{"formula": "Pb3Si", "sg": "R3m", "xc": "PBE", "average volume per atom [Å³/atom]": 37}
{"formula": "NaSeH", "sg": "Pbcm", "xc": "PBEsol", "me* [m0]": 0.26}